{"compound": "α-quartz SiO2(0001) with 9.7 geminal silanols per nm², then modified (added HCl: 4.2 per nm²)", "system": "recoil ejection of H3O from the surface, kick along the outward normal to the group H3O as a whole, which has no covalent bonds to the surface and whose O is outermost, 1.44 nm² cell at 0 K, one trajectory after a recoil of 7.099 eV", "method": "r²SCAN molecular dynamics", "ΔE_pot(t = 6.37 fs) [eV]": 0.28, "ΔE_pot(t = 12.84 fs) [eV]": 0.91, "ΔE_pot(t = 19.56 fs) [eV]": 1.62, "ΔE_pot(t = 25.76 fs) [eV]": 2.15, "ΔE_pot(t = 33.71 fs) [eV]": 2.70, "ΔE_pot(t = 40.41 fs) [eV]": 3.03}
{"compound": "clean (110)-oriented tungsten surface", "system": "one impact of a neutral 15 eV Ar atom, incident along the normal, on a line that passes 0.87 Å from W at the top and 0.84 Å from W 2.1 Å below the top, slab at 0 K, depths below the host's highest atom, negative above it", "method": "r²SCAN molecular dynamics", "remark": "one trajectory, not a mean", "ΔE_pot(t = 1.3 fs) [eV]": -0.03, "ΔE_pot(t = 8.9 fs) [eV]": -0.01, "ΔE_pot(t = 16.6 fs) [eV]": 0.20, "ΔE_pot(t = 24.4 fs) [eV]": 1.21, "ΔE_pot(t = 32.9 fs) [eV]": 7.13, "ΔE_pot(t = 37 fs) [eV]": 10.88}
{"compound": "clean (111)-oriented platinum surface", "system": "one impact of a neutral 14.3 eV Xe atom, incident at 45° from the normal, on a line that passes 1.61 Å from Pt at the top and 0.84 Å from Pt at the top, slab at 0 K, depths below the host's highest atom, negative above it", "method": "r²SCAN molecular dynamics", "remark": "one trajectory, not a mean", "ΔE_pot(t = 323.4 fs) [eV]": 1.87}
{"compound": "Si(100)-(2×1):Cl with one Cl per dimer Si atom", "system": "one impact of a neutral 25 eV Ar atom, incident along the normal, on a line that passes 0.51 Å from Cl 1.9 Å above the top and 0.27 Å from Si at the top, slab at 0 K, depths below the host's highest atom, negative above it", "method": "r²SCAN molecular dynamics", "remark": "one trajectory, not a mean", "ΔE_pot(t = 1.2 fs) [eV]": -0.01, "ΔE_pot(t = 7.1 fs) [eV]": 0.08, "ΔE_pot(t = 13.1 fs) [eV]": 1.13, "ΔE_pot(t = 19.4 fs) [eV]": 6.95, "ΔE_pot(t = 24.1 fs) [eV]": 12.24, "ΔE_pot(t = 29.8 fs) [eV]": 8.91}
{"compound": "chlorinated monoclinic HfO2(-111), with 2.3 terminal Cl and 6.9 bridging Cl per nm²", "system": "one impact of a neutral 25 eV Ar atom, incident along the normal, on a line that passes 0.48 Å from Cl 1.1 Å above the top and 1.72 Å from Hf 0.6 Å below the top, slab at 0 K, depths below the host's highest atom, negative above it", "method": "r²SCAN molecular dynamics", "remark": "one trajectory, not a mean", "ΔE_pot(t = 1.2 fs) [eV]": -0.03, "ΔE_pot(t = 7.1 fs) [eV]": 0.05, "ΔE_pot(t = 13 fs) [eV]": 1.05, "ΔE_pot(t = 19.3 fs) [eV]": 6.58, "ΔE_pot(t = 23.9 fs) [eV]": 11.61, "ΔE_pot(t = 29.7 fs) [eV]": 9.18}